HSE06 on r2SCAN geometries gives an O atom (bonded to 4 Zn; 2.61 Å from the defect) at an O vacancy holding two H (charge +2; as one H on metal and a hydroxyl; the missing O was bonded to 4 Zn; nearest metals Zn at 1.8 Å, Zn at 1.9 Å, Zn at 2.1 Å, Zn at 2.4 Å and Zn at 3.4 Å) in amorphous oxide of Ga and Zn in the atomic ratio 1:2 (remark: such values missed their lab check; a learned potential made the glass) a ¹⁷O C_Q of -3.13 MHz.

r2SCAN gives ZrN (Fm-3m) (in uniaxial strain normal to (111), lateral lattice held) a smallest Christoffel matrix eigenvalue ρv² over all directions at 15% tensile strain of 46.6 GPa.

r2SCAN+rVV10 gives a parallel-plate capacitor of wurtzite-type Al0.67Sc0.33N(0001) with both Pt(111) plates grounded (8 cation planes thick, ordered alloy with zigzag chains of the rarer cation, fcc Pt strained to fit the film, single domain, with 1/3 F added for each outermost cation at its top interface, polarized away from the top interface, planes counted from the interface that the polarization points away from) (remark: not checked against measurements; an interface reacted) a mean Bader charge per cation in cation plane 7 of 2.23 e and a mean Bader charge per cation in cation plane 8 of 2.18 e.

LAK on r2SCAN geometries gives an In atom (bonded to 5 O and 1 H; to 6 O without the defect; 2.25 Å from the defect) at an O vacancy with one H 3.4 Å away (charge -1; as H on metal; the missing O was bonded to 3 In and 1 Ga; the metals nearest to the vacant site are Ga at 1.5 Å, Zn at 1.9 Å, Ga at 2.2 Å, Zn at 3.2 Å and Ga at 3.3 Å) in amorphous InGaZnO4 (remark: such values missed their lab check, which had only other elements; a learned potential made the glass; metals trap two of the electrons, and in HSE06 such forms are almost never as stable as charge +1) a ¹¹⁵In NMR quadrupolar coupling parameter C_Q of 84 MHz.

r2SCAN on r2SCAN+rVV10 geometries predicts that a Pca2_1 Hf0.5Zr0.5O2 (111) slab in vacuum (6 cation layers) (polar axis c, Hf and Zr in alternate planes, with 1 × (OH⁻ added on the positive face and H⁺ added on the negative face), doped with 1 Si for Hf per 45 Å² cell, dopants in the middle layers) (remark: not checked against measurements; sensitive to the arrangement of H; its sign can depend on which middle layer the dopants took) has a change in the vacuum level difference across the slab relative to the undoped slab (positively polarised face minus negatively polarised face) of 0.33 eV.

optB86b-vdW on r2SCAN geometries gives beryllium diffusion by exchange with a vacancy in V2N (P-31m, #162) (on V's site, paired with a vacancy of V) (remark: not checked against measurements; a structure wasn't relaxed in its final electronic state; activation energies built on it missed their lab check) an energy barrier for migration parallel to [001] of 2.47 eV, an upper bound on the 3D migration barrier of 2.60 eV and a maximum saddle-point energy of the dopant-moving jumps, with the lowest dopant–vacancy pair as zero of 1.11 eV.

RPBE gives a 3-atom rhenium nucleus on the clean RuAl(110) surface (unreacted with the surface) (remark: the same calculation in r2SCAN+rVV10 missed its lab check) a ΔE(upright or heaped − flat-lying) of 1.06 eV.

HSE06 on r2SCAN geometries gives GaAs (F-43m) with Tl on 3.12% of the Ga sites (6.9×10²⁰ cm⁻³) (periodic array of neutral dopants, at the undoped r2SCAN lattice, no spin-orbit coupling) (remark: not checked against measurements) a scattering potential of the dopant for conduction electrons (product of cell volume and r.m.s. matrix element, wave vector change 0.96 Å⁻¹, 0.42 eV from the band edge) of 10 eV Å³.

r2SCAN on r2SCAN+rVV10 geometries gives phosphorus-doped 2H-WSe2 (P63/mmc) at a doping level of 3.2×10²⁰ atoms/cm³ (1% Se-site substitution) (bulk layered crystal, periodic array of neutral dopants, at the undoped r2SCAN+rVV10 lattice, no spin-orbit coupling) (remark: not checked against measurements) a Bloch spectral weight of the unfolded band at the Fermi level EF of 67 %, a phosphorus admixture in the band at the Fermi energy of 6.9 % and a wavefunction weight of the undoped band on the replaced atom at kF of 0.3 %.

r2SCAN+rVV10 predicts that the reaction Mg(OiPr)* + F* + iPrOH(g) → Mg(OiPr)2* + HF(g) at a top Mg atom (originally bonded to 5 F) on MgF2(110) (1.58 nm² cell) (remark: not checked against measurements; a state may be metastable) has a reaction energy of the ligand's uptake of 1.23 eV.

DD-PBE0 on HSE06 geometries gives the (Sc(Ga)–N(i)) defect complex in wurtzite GaN (charge +1, spin 1, about Cs symmetry, nucleus: Ga with 4 N at 1.90 to 1.93 Å, 1.93 Å from the atom with the most spin) a ⁶⁹Ga quadrupolar coupling constant CQ of 41.6 MHz and a net spin within the atom's Voronoi cell of 0.040 electrons.

HSE06 predicts that the (C(O)–N(O)) defect complex in monoclinic ZrO2 (charge 0, spin 1/2, on the O site with 4 Zr at a mean 2.21 Å and the O site with 3 Zr at a mean 2.09 Å, about C1 symmetry, nucleus: Zr with 5 O at 2.03 to 2.46 Å, 1 C at 2.13 Å and 1 N at 2.15 Å, 2.15 Å from the atom with the most spin) (remark: this charge is never the stable one) has a ⁹¹Zr quadrupole coupling constant CQ of -57.0 MHz, a quadrupolar asymmetry parameter ηQ of 0.33, a net spin within the atom's Voronoi cell of 0.013 electrons, a Ns↑ − Ns↓ in the atom's PAW sphere of -0.001 electrons, a Nd↑ − Nd↓ in the atom's PAW sphere of 0.006 electrons and a f-orbital spin population in the atom's PAW sphere of 0.001 electrons.

r2SCAN + T-matrix and Boltzmann transport predicts that Mn on Ga's site in beta-Ga2O3 (C2/m) (octahedral Ga site, neutral, 4 unpaired electrons, 1e20 defects/cm³, axes b < c < a) (remark: this method missed its lab check; leaves out scattering by the defect's spin or reorientation) has a lattice thermal conductivity along the a axis at 300 K of 13.3 W m⁻¹ K⁻¹, a phonon thermal conductivity in the b direction at 300 K of 21.2 W m⁻¹ K⁻¹ and a lattice contribution to the thermal conductivity normal to both the a and b axes at 300 K of 17.3 W m⁻¹ K⁻¹.

r2SCAN+rVV10 predicts that a B atom (bonded to 3 Cl, and to 2 Cu of the surface) of intact adsorbed BCl3 on bare Cu(100) (coverage 0.99 per nm²) has a smallest bonded B–Cl distance of 1.85 angstrom, a distance from B to its farthest bonded Cl neighbor of 1.92 angstrom, a B(adsorbate)-Cu(surface) bond distance of 2.17 angstrom and a z − z(top heavy atom of the adsorbate-free surface) of 1.8 angstrom.

r2SCAN with half a core hole gives an O atom (neighbours Ga at 1.83 Å (which has 4 O), Ga at 1.86 Å (5 O), Zn at 2.24 Å (4 O)) in amorphous In-Ga-Zn-O (In:Ga:Zn = 2:3:1) (defect-free, quenched sample 2, 1 eV broadening, energy scale calibrated to ZnO's measured peak) (remark: such values missed their lab check; a learned potential made the glass) an oxygen K-edge XAS onset (0.25 Mb cross-section threshold) of 532.49 eV, a centre of gravity of the oxygen K-edge X-ray absorption spectrum over 528–548 eV of 538.90 eV, an E_peak (O K-edge XAS, peak 1 of 2) of 534.3 eV and a photon energy of O K-edge absorption peak 2 of 2 of 537.2 eV.

r2SCAN predicts that C(La) in hexagonal La2O3 (charge +1, at a 4-fold site of O, 4-fold site of O and a 4-fold site of O, C1 symmetry, local vibrational mode: the 4th highest of 6) (remark: its lab check passed, but had no case like this; the structure may be metastable in r2SCAN) has a harmonic frequency ω of 839 cm⁻¹ and a harmonic vibrational wavenumber after ¹²C → ¹³C isotopic substitution of the defect's C of 813 cm⁻¹.

rev-vdW-DF2 predicts that an ordered monolayer of the thiol C6H6S (R-SH → RS* + H*, R = phenyl, H* on a surface anion) on clean wz-ZnO(10-10) surface (2.98 molecules per nm², 1 per cell) (remark: this kind of calculation missed its lab check; such tilts were far too large) has a tail tilt angle θ from the surface normal of 55 deg.

r2SCAN predicts that an In atom (bonded to 5 O; 3.52 Å from the defect) at an O vacancy (charge +2; the missing O was bonded to 3 In and 1 Ga; nearest metals In at 2.4 Å, In at 2.4 Å, Ga at 2.5 Å, In at 2.6 Å and Ga at 3.1 Å) in amorphous oxide of In and Ga in the atomic ratio 1:1 (remark: such values missed their lab check, which had only other elements; a learned potential made the glass; includes a lasting rearrangement of the glass) has a ¹¹⁵In NMR quadrupolar coupling parameter C_Q of -199 MHz and a ηQ of 0.62.

RPBE//r2SCAN+rVV10 predicts that the etch reaction ScF3(s) + 3 CH3COOH(g) → Sc(CH3COO)3(g) + 3 HF(g) of bulk ScF3 (Pm-3m) (remark: only r2SCAN+rVV10 has a lab check's verdict) has an energy change of the overall reaction per etched atom of 2.55 eV.

optB88-vdW//rev-vdW-DF2 predicts that Cu(dmap) adsorbed on Al/Cu-terminated η2-CuAl(001) (axes b < c < a) (dmap: 1-dimethylamino-2-propoxide) (remark: the same calculation in rev-vdW-DF2 missed its lab check) has a formation energy with Cu(s), CH4(g), H2O(g), NH3(g) and H2(g) as reference species of 2.44 eV.

HSE06 gives Ge on Al's site next to Y on Al's site in α-Al2O3 (R-3c) (charge 0, spin 1/2, about C3 symmetry, nucleus: Al with 6 O at 1.83 to 2.00 Å, 3.6 Å from the atom with the most spin, mean of 3 alike) (remark: this charge is never the stable one) a ²⁷Al nuclear quadrupole coupling constant (NQCC) of 3.15 MHz, a quadrupolar asymmetry parameter ηQ of 0.48, a net spin within the atom's Voronoi cell of 0.003 electrons, a Ns↑ − Ns↓ in the atom's PAW sphere of 0.001 electrons, a local p-channel spin population (PAW-sphere projection) of 0.001 electrons and a Nd↑ − Nd↓ in the atom's PAW sphere of 0.001 electrons.

HSE06-D3(BJ)//r2SCAN+rVV10 gives the etch step (*NH)Si(CH3)3 + HCl(g) → *NH2 + SiCl(CH3)3(g) (HCl breaking the last Si-N back bond) on α-cristobalite SiO2(101) with 4.9 single silanols per nm² (1.63 nm² cell) a computed thin-slab energy gap before the reaction step, taking surface states into account of 6.24 eV, an E_HOMO − E_vac of the slab before reaction of -7.46 eV, a lowest unoccupied level of the slab relative to the vacuum level before reaction of -1.22 eV, a computed E_LUMO − E_HOMO of the reacted thin slab (surface states counted, any gas product removed) of 6.97 eV, an E_HOMO of the reacted slab (E_vac = 0, any gas product removed) of -8.26 eV and a slab LUMO energy vs. vacuum after reaction, with any gas-phase product removed of -1.29 eV.

transition-state theory with Eckart tunneling on r2SCAN-D4//ωB97X-D3(BJ) gives the gas-phase protolysis MoCp2Cl2 + N2H4 → Mo(NH2NH)CpCl2 + CpH (remark: the same calculation in ωB97M-V missed its lab check on rates; needs a change of spin, so may be far slower; a far lower saddle may exist) a log10 of the triplet-channel high-pressure limiting rate coefficient in cm³ molecule⁻¹ s⁻¹ at 100 °C of -22.7, a log10 of the triplet-channel high-pressure limiting rate coefficient in cm³ molecule⁻¹ s⁻¹ at 200 °C of -21.0, a log10 of the triplet-channel high-pressure limiting rate coefficient in cm³ molecule⁻¹ s⁻¹ at 300 °C of -19.8 and a log10 of the triplet-channel high-pressure limiting rate coefficient in cm³ molecule⁻¹ s⁻¹ at 400 °C of -19.0.

TASK gives near-interfacial oxygen vacancy in the HfSiO4/Si(001) system (0.4 Å into the amorphous HfSiO4 from interface 1, the upper (001) face of Si against HfSiO4) (remark: one site in one model; one charge is only metastable; the same calculation in HSE06 missed its lab check) a thermodynamic transition level ε(+1/0) relative to the Si valence band maximum of -0.40 eV.